[HSE06] K2NiF4-type AlNdCaO4 (space group I4mm, No. 107) (remark: 4f levels left out): calculated band gap = 4.61 eV
[r²SCAN] ZnOs3Sm2 (space group P6_3/mmc, No. 194) (remark: 4f levels left out): calculated band gap = 0.00 eV
[HSE06] Rh2Ge3Te3 (space group Pca2_1, No. 29): calculated band gap = 0.60 eV
[HSEsol] Al2Mg2LiPTe4 (space group P2_1, No. 4): calculated band gap = 3.06 eV
[r²SCAN] Al2Zn3Ni6Ge3 (space group Ia-3, No. 206): calculated band gap = 0.00 eV
[GW (G0W0 from r2SCAN)] Mg2PbO4 (space group Fd-3m, No. 227), start: r²SCAN: calculated band gap = 2.65 eV
[r²SCAN] Bi2Ge2S5 (space group Pnma, No. 62): calculated band gap = 1.37 eV
[HSEsol] GdAgHg7Cd3Te4Se8 (space group P1): calculated band gap = 0.72 eV
[OFR2] ZnFe3 (space group Fm-3m, No. 225): calculated band gap = 0.00 eV
[HSE06] CdPbTeO6 (space group C2, No. 5): calculated band gap = 1.24 eV
[HSE06] Al5Ga2RbO2N6 (space group I-4m2, No. 119): calculated band gap = 4.62 eV
[HSE06] Ba2AgP2O8 (space group C2/m, No. 12): calculated band gap = 2.21 eV
[r2SCAN+rVV10] Bi2Rh (space group I4/mmm, No. 139): calculated band gap = 0.00 eV [measured: Bi2Rh (phase not stated): band gap = 0 eV (a metal, no gap)]
[r²SCAN] Zr3N4 (space group Cmcm, No. 63): calculated band gap = 0.25 eV [measured: Zr3N4 (cubic Th3P4 type, I-43d): band gap = 1.6 eV (direct; spectroscopy combined with theory, soft X-ray spectroscopy)]
[HSE06] Sr16AcBi7Sc7PaO48 (space group P-1): calculated band gap = 3.41 eV
[HSE06] IrBaO5 (space group P-1, No. 2): calculated band gap = 1.40 eV
[HSE06] VAg2KO4 (space group C2/c, No. 15): calculated band gap = 3.02 eV
[r2SCAN+rVV10] ScNi2Sr2O4Cl2F (space group Cmcm, No. 63): calculated band gap = 2.12 eV
[r²SCAN] Nb12Ta6CsC9O6 (space group P-31m, No. 162): calculated band gap = 0.00 eV
[r2SCAN+rVV10] Sn3Sc2Cl12 (space group Pm, No. 6): calculated band gap = 2.91 eV
[r²SCAN] Ir3Cu2Ga7 (space group R3m), no spin: calculated band gap = 0.00 eV
[an optimally tuned hybrid with spin-orbit coupling] KCuTe (space group P63/mmc): calculated band gap = 2.25 eV
[r2SCANh] YHf2ZrN5 (space group Cmcm): calculated band gap = 1.11 eV
[r²SCAN] LiMgScTeO6 (space group R3): calculated band gap = 4.23 eV
[r²SCAN] Co3Ta (space group R-3m, No. 166): calculated band gap = 0.00 eV
[PBE0] CuAu-ordered InCuS2 (space group P-4m2, No. 115): calculated band gap = 1.85 eV [measured: InCuS2 (chalcopyrite): band gap = 1.5 eV (direct, rounded value)]
[DD-RSH-CAM with spin-orbit coupling] AlGa3Sr4Li4N8 (space group P1, No. 1): calculated band gap = 3.74 eV
[HSE06] ZrPb2O6 (space group Pbcn, No. 60): calculated band gap = 2.16 eV
[HSE06] Al2Cr4O9 (space group P-3c1): calculated band gap = 4.78 eV
[HSE06] CeCmO4 (space group R-3m, No. 166): calculated band gap = 0.43 eV
[QSGW] zircon-type ScAsO4 (space group I4_1/amd, No. 141): calculated band gap = 8.29 eV
[r2SCAN+rVV10] Ag2Rb11Cs2P5 (space group P6_3/mmc, No. 194): calculated band gap = 0.43 eV